Simulation summary

* Si-terminated bare CoSi₂(111) surface (outermost trilayer Si-Co-Si), surface Si atom (bonded to 3 Co and 3 Si, and to Ti of the adsorbate; level with the adsorbate-free surface's top heavy atom) beside intact adsorbed TiBr4, areal coverage of 0.91 per square nanometer: RPBE ΔSCF on r²SCAN+rVV10 geometries (remark: its lab check passed, but had no case like this; partly dissociated, with a bond stretched by over 18%; at best metastable, as a reacted form is lower) binding energy of the Si 2p3/2 photoemission line (zero at the Fermi level, calibrated using one measured line) 98.98 eV, binding energy offset of the silicon 2p3/2 photoemission peak from the substrate's own peak -0.52 eV